v2-sregTM run on Rh2NiFe7Ta2 (space group Pm), two solute atoms far from each other finished: mean density of states in a window of roughly ±0.4 eV centred on EF = 0.906 states/eV per atom, spin polarization P close to the Fermi level = -15.45 %, net spin magnetisation per cell = 26.3 μB, largest local magnetic moment (spin contribution) = 1.965 μB
r2SCAN run on SrVO3 (space group P21/m), (010) surface, 7.9 Å film finished: electron affinity χ = 2.31 eV
r2SCAN+SOC run on Bi2MgSr2 (space group Cmc2_1), (100) surface, 7.3 Å thick film (remark: doubtful: it includes the strain energy of another functional's geometry) finished: surface formation energy = 0.74 J/m²
HSE06 run on Co8RhTa3 (space group P2/m), vanadium at the Ta position (next to 12 Co), site fraction 1/6 finished: energy of substitution = 0.83 eV
MS-B86bl run on La2PdPtPAsO2 (space group Pmm2) finished: mean density of states in a window of roughly ±0.4 eV centred on EF = 0.388 states/eV per atom
r2SCAN run on YbZnSn (space group P63mc) (remark: doubtful) finished: mean density of states in a window of roughly ±0.2 eV centred on EF = 1.704 states/eV per atom
LDA run on SnZnCu2SeTe3 (space group Cm), Va_Cu^× defect, 32-atom supercell, elemental reference states (remark: doubtful: it includes the strain energy of another functional's geometry) finished: formation energy = 0.50 eV
PBEsol run on In2Ba3Ge2 (space group Immm), (100) surface, 6.7 Å thick film finished: mean density of states in a window of roughly ±0.2 eV centred on EF = 0.651 states/eV per atom